Calculated properties

When interstitial Li in ScHfI6 [P-31m] is calculated with r2SCAN+rVV10, the binding energy of an extra lithium atom to the host lattice is 0.89 eV, the insertion voltage for a single Li atom is 0.89 V, the V(host + one Li atom) − V(host) is -1.9 Å³ and the change in the cell's net magnetic moment due to a single lithium interstitial is 0.00 μ_B.